Calculated properties

Calculations on the Langmuir–Hinshelwood step Al(N(CH3)2)* + H* → Al* + HN(CH3)2* on CoAl(110) (Al/Co termination) with rev-vdW-DF2 (remark: this method missed its lab check; the saddle is only one stage's, and another may be higher; DFT didn't follow the whole path) yield an activation barrier from the separately adsorbed reactants of 1.56 eV. With GGA-PBEsol, we obtain for Co at a (11-23)[1-100] STGB in hcp Ru (sitting substitutionally on Ru positions, solute excess counted as 3.63 solute atoms per nm²) (remark: the solute changed the boundary's structure; the functionals differ on the solute's moment) a magnetic moment of the Co solute of 0.96 μB. Calculations on an In atom (bonded to 5 O; to 6 O without the defect; 2.62 Å from the defect) at an O vacancy (charge +2; the missing O was bonded to 3 In and 1 Zn; nearest metals In at 2.4 Å, Zn at 2.5 Å, In at 2.6 Å, In at 2.6 Å and In at 3.4 Å) in amorphous 2:1:1 indium-gallium-zinc oxide with LAK on r²SCAN geometries (remark: such values missed their lab check, which had only other elements; a learned potential made the glass) yield a quadrupole coupling C_Q of ¹¹⁵In of 251 MHz. Calculations on the reaction IrF* → Ir* + F* on Ir(111) precovered with 3.9 CO per nm² (1.03 nm² surface supercell) with harmonic transition-state theory on rev-vdW-DF2 (remark: this method missed its lab check on clean surfaces' barriers) yield a log10 of the forward rate constant in s⁻¹ (200 °C) of -1.9, a log10 of the forward rate constant in s⁻¹ (300 °C) of 0.8 and a log10 of the forward rate constant in s⁻¹ (400 °C) of 2.6. With GGA-PBEsol, we obtain for the band of the antisymmetric deformation of CH3 bonded to Ga (4 modes per cell) at the reacting site after the step O-H* + GaMe3 → O-GaMe2* + CH4 on hydroxylated (101) face of α-cristobalite SiO2 with 4.9 OH nm⁻² present as single silanols (1.6 nm² supercell) (remark: not checked against measurements; the product may have lower forms; rough, from few k-points) an infrared intensity (per cell, summed over both in-plane directions) of 12 km/mol. With ωB97M-V//ωB97X-D3(BJ), we obtain for the gas-phase reaction Hf(CH3O)3Cp + cyclo[CH2SiH2CH2SiH2] → Hf(CH2SiH2CH2SiH2OCH3)(CH3O)2Cp (second reactant: a molecular model of a carbosilane ring of two Si; surface modeled: a low-k organosilicate) a Eckart tunneling factor at the highest transition state (100 °C) of 1, a Eckart tunneling factor at the highest transition state (200 °C) of 1, a Eckart tunneling factor at the highest transition state (300 °C) of 1 and a Eckart tunneling factor at the highest transition state (400 °C) of 1. Calculations on the reaction cyclo[CCHCCHCH]* → CHCCHCHC* on N-terminated ε-TaN(10-11) with harmonic transition-state theory on r²SCAN+rVV10//rev-vdW-DF2 (remark: the same calculation in rev-vdW-DF2 missed its lab check on barriers) yield a log10 of the forward rate constant in s⁻¹ (200 °C) of 0.8, a log10 of the forward rate constant in s⁻¹ (300 °C) of 3.0, a log10 of the forward rate constant in s⁻¹ (400 °C) of 4.6 and a log10 of the backward rate constant in s⁻¹ (300 °C) of -0.5. With HSE06 on r²SCAN geometries, we obtain for an In atom (neighbours O at 2.05, 2.09, 2.36 and 2.43 Å; H at 1.69 Å; nearest metal Ga at 3.12 Å; 1.69 Å from the defect) at an O vacancy holding two H (charge 0; as two H on metals; the missing O was bonded to 2 In and 1 Ga; nearest metals In at 2.0 Å, Ga at 2.0 Å, In at 2.9 Å, Ga at 3.6 Å and Ga at 3.9 Å) in non-crystalline InGaZnO4 (remark: such values missed their lab check, which had only other elements; a learned potential made the glass; includes a lasting rearrangement of the glass) a quadrupole coupling C_Q of ¹¹⁵In of -597 MHz and a field-gradient asymmetry η of 0.53.